Task: estimate the r2SCAN meta-GGA result for MgPd$_3$Au$_2$ in Cmmm.
Answer: mean net atomic charge of Mg from Bader analysis 1.63 e, mean net atomic charge of Pd from Bader analysis -0.28 e and mean net atomic charge of Au from Bader analysis -0.39 e

Q: What does r2SCAN meta-GGA give for Au$_2$In$_2$Ga in P2$_1$/m?
A: The mean net atomic charge of Au from Bader analysis is -0.89 e, the mean net atomic charge of In from Bader analysis is 0.65 e and the mean net atomic charge of Ga from Bader analysis is 0.48 e.